Calculated properties

tetragonal Ir₁₅Al₄ in P4/mmm; LAK (remark: doubtful: it includes the strain energy of another functional's geometry); E_form -0.21 eV atom⁻¹